formula; symmetry; method; result
LaNbSe2Br5; F222, no. 22; r2SCAN+D4; enthalpy of formation -1.5 eV per atom
VTcI6; Fdd2, no. 43; r2SCAN+rVV10; energy above the convex hull of competing phases 24 meV atom⁻¹